DFT results

Methylsilane adsorbed on model SiOCH: methylated a-SiO2, 2.8 Si-CH3 nm⁻², 1.4 OH nm⁻² (1.45 nm² cell) was studied in transition-state theory on r2SCAN+rVV10 (remark: not checked against measurements; one patch of a glass that a learned potential made; the slab may have a lower form), where its Arrhenius desorption activation energy of the intact molecule at 250 °C equals 0.29 eV, its log10(A_des / s⁻¹) for molecular desorption at 250 °C equals 15.0, its lg(k_des/s⁻¹), molecular desorption, T = 150 °C equals 11.5, its lg(k_des/s⁻¹), molecular desorption, T = 250 °C equals 12.2, its lg(k_des/s⁻¹), molecular desorption, T = 350 °C equals 12.6 and its lg(k_des/s⁻¹), molecular desorption, T = 450 °C equals 12.9.